Calculated properties

* 3R-CuCNS: r2SCAN hole eff. mass (directional harmonic avg.) 0.704 m0
* MgLi2PbS4 in I-42m: PBEsol hole eff. mass (directional harmonic avg.) 0.613 m0, shear modulus (VRH average) 14.49 GPa, modulus of elasticity (Hill average) 38.65 GPa, elastic constant C11 52.44 GPa, elastic constant C12 38.90 GPa
* xenon in P6₃/mmc, #194: rVV10 hole eff. mass (directional harmonic avg.) 1.256 m0, shear modulus (VRH average) 3.09 GPa, modulus of elasticity (Hill average) 7.92 GPa, elastic constant C11 10.31 GPa, elastic constant C12 4.55 GPa
* In₂HfZrF₁₀ in Cm, #8, in the In₂ZrTiF₁₀ lattice: LMBJ (remark: doubtful) hole eff. mass (directional harmonic avg.) 1.437 m0
* Al₄BPAs₄ in Imm2, #44, in the Ga₄BPAs₄ lattice: PBEsol hole eff. mass (directional harmonic avg.) 0.259 m0
* C16H10ZnN4O2 in P-1: LDA hole eff. mass (directional harmonic avg.) 2.659 m0
* SrSnO3 in Imma: GLLB-SC (remark: doubtful) hole eff. mass (directional harmonic avg.) 1.960 m0
* C₁₀H₈Cl₂CuI₂N₂ in P-1, #2, +1.5% strain along the [100] axis, no transverse cell relaxation: rVV10 hole eff. mass (directional harmonic avg.) 1.936 m0, largest single-site spin moment (m_max) 0.529 μ_B, strain energy per atom 0.180 meV per atom, uniaxial stress (+ tensile, − compressive) 0.274 GPa
* C₄H₁₂CuN₂O₄ in P2₁/c, #14, under 2 GPa pressure: r2SCAN hole eff. mass (directional harmonic avg.) 4.665 m0, largest single-site spin moment (m_max) 0.622 μ_B
* Sc₂VAsO₈ in I-4, #82, +2% strain along the [001] axis, no transverse cell relaxation: LDA (remark: doubtful) hole eff. mass (directional harmonic avg.) 2.580 m0
* MgHg2WN4 in I-42m: PBEsol (remark: doubtful: the gap is so narrow that the bands may be inverted) hole eff. mass (directional harmonic avg.) 3.737 m0
* C₈H₈N₂O₂ in C2/c, #15: rVV10 (remark: doubtful) hole eff. mass (directional harmonic avg.) 3.830 m0
* MgHgGe₂P₄ in I-4, #82: PBEsol hole eff. mass (directional harmonic avg.) 0.229 m0, median of the optical transition energies 3.431 eV
* CaGaF₅ in Immm, #71: PBEsol+U (remark: doubtful) hole eff. mass (directional harmonic avg.) 6.789 m0
* HgCd₃S₄ in R3m, #160: GAM hole eff. mass (directional harmonic avg.) 0.300 m0
* CAl₄Cl₆O in R3m, #160: r2SCAN (remark: doubtful) hole eff. mass (directional harmonic avg.) 1.379 m0
* GeSb₄S₇ in P-3m1, #164: rev-vdW-DF2 hole eff. mass (directional harmonic avg.) 0.340 m0
* Sc₆WO₁₂ in R-3, #148, under 1.5 GPa pressure: AK13 hole eff. mass (directional harmonic avg.) 1.368 m0
* CsKPb₂As₂ in P3m1, #156: WC hole eff. mass (directional harmonic avg.) 0.399 m0
* BaTi₂SnO₆ in P4/mmm, #123: rMS-RPBEl (remark: doubtful) hole eff. mass (directional harmonic avg.) 0.854 m0
* K₂SeCl₂Br₄ in I4/m, #87: TM (remark: doubtful) hole eff. mass (directional harmonic avg.) 1.295 m0
* orthorhombic-II hafnia, under biaxial strain of -1.5% in the (001) plane: r2SCAN hole eff. mass (directional harmonic avg.) 1.004 m0, strain energy per atom 7.043 meV per atom, mean in-plane normal stress in the tension-positive convention -7.535 GPa
* Na₂Ba₂UO₂S₄ in P-1, #2: r2SCAN+D3(BJ) hole eff. mass (directional harmonic avg.) 1.774 m0
* MgMnCl₆ in P312, #149: PBEsol hole eff. mass (directional harmonic avg.) 2.349 m0, largest single-site spin moment (m_max) 2.744 μ_B, magnetocrystalline anisotropy K per atom (K > 0 for an easy axis) -0.011 meV per atom, volumetric magnetocrystalline anisotropy Kmc (positive for easy axis, negative for easy plane) -0.090 MJ/m³, orbital moment of the most magnetic element -0.003 μ_B
* Cs₂SnBrI₃ in I4mm, #107: r2SCAN hole eff. mass (directional harmonic avg.) 0.140 m0
* RbLiCdSe₂ in I-4m2, #119: PBEsol hole eff. mass (directional harmonic avg.) 0.458 m0
* RbKNaAs in P6₃mc, #186: LDA (remark: doubtful: the gap is so narrow that the bands may be inverted) hole eff. mass (directional harmonic avg.) 0.847 m0
* ScPb₂TaO₆ in P4/mmm, #123: revTPSS (remark: doubtful) hole eff. mass (directional harmonic avg.) 0.471 m0
* Zr3TiO8 in P-43m, +1.2% biaxial strain in the (001) plane: r2SCAN (remark: doubtful) hole eff. mass (directional harmonic avg.) 2.737 m0
* TiMo₂S₈ in P-3m1, #164: LDA (remark: doubtful: the gap is so narrow that the bands may be inverted) hole eff. mass (directional harmonic avg.) 0.631 m0
* spinel zinc gallate in Fd-3m, #227, under biaxial strain of +1.5% in the (001) plane: HSE06 (remark: doubtful) hole eff. mass (directional harmonic avg.) 1.502 m0
* Ba₄SbTe₂I in I4/mmm, #139: mBEEF hole eff. mass (directional harmonic avg.) 0.512 m0